Simulation summary

## SbTaSe4 [Cm, #8]
DFT-LDA results
calculated bandgap: 0.00 eV